{"formula": "BaMnRhAsP", "sg": "C222_1", "xc": "GGA-PBEsol", "volume [Å³ per atom]": 19}
{"formula": "Mo3GeSi5", "sg": "Imm2", "case": "(010) surface, 4.8 Å film", "xc": "HSE", "density of states within about 0.2 eV of the Fermi level [states/eV per atom]": 0.656}
{"formula": "Sc3Ir2CoSn3", "sg": "P-62m", "case": "Nb_Sc defect, site fraction 1/9", "xc": "HSE", "spin polarisation near the Fermi level [%]": 46.18}
{"formula": "MnFe2Al", "sg": "I4/mmm", "case": "Sn substituting for Al, 1 in 8", "xc": "GGA-PBEsol", "substitution energy [eV]": 1.5}
{"formula": "Pt5Zn3", "sg": "Cmmm", "xc": "r²SCAN", "density of states within about 0.4 eV of the Fermi level [states/eV per atom]": 0.478}
{"formula": "La2CoAg", "sg": "P21/m", "xc": "GGA-PBEsol", "volume [Å³ per atom]": 24}
{"formula": "Hf2In4Ga", "sg": "P4/mbm", "xc": "LDA", "density of states within about 0.4 eV of the Fermi level [states/eV per atom]": 0.479}
{"formula": "Ta5Al3", "sg": "Cmmm", "xc": "mBEEF", "density of states within about 0.4 eV of the Fermi level [states/eV per atom]": 0.607}
{"formula": "MoIr2Al8", "sg": "Immm", "case": "Al_Ir^{0} defect, 44-atom supercell", "xc": "GGA-PBEsol", "density of states within about 0.4 eV of the Fermi level [states/eV per atom]": 0.328}
{"formula": "Cu5Zn6", "sg": "Immm", "case": "(010) face, film 9.4 angstroms in thickness", "xc": "SG4", "calculated band gap [eV]": 0.0}
{"formula": "Mg5Zn3Se8", "sg": "Cmm2", "case": "Bi_Zn defect (site 2 of 2), site fraction 1/6", "xc": "WC", "net spin moment of the cell [μB]": 1, "largest spin moment on one atom [μB]": 0.534}
{"formula": "RbNaLiAsCl6", "sg": "R3", "xc": "HSE", "volume [Å³ per atom]": 30}
{"formula": "Zr6CuBi2", "sg": "P-62m", "xc": "HSE", "density of states within about 0.4 eV of the Fermi level [states/eV per atom]": 0.584}
{"formula": "Mg5AgSn4", "sg": "P4/mmm", "xc": "r²SCAN", "remark": "doubtful", "density of states within about 0.4 eV of the Fermi level [states/eV per atom]": 0.404}
{"formula": "SnZrBr6", "sg": "C2/m", "case": "sheet, 1 layer", "xc": "r²SCAN+D3(BJ)", "ionization potential [eV]": 6.4}
{"formula": "Ta9Ni2S6", "sg": "P-62m", "case": "Se_S defect (4-fold site), 16.7% Se-doped", "xc": "HSE", "density of states within about 0.4 eV of the Fermi level [states/eV per atom]": 0.320}